Simulation summary

IrPTe [Pmn21], (010) surface, 9.8 Å film by SOGGA -> surface energy 1.6 J/m2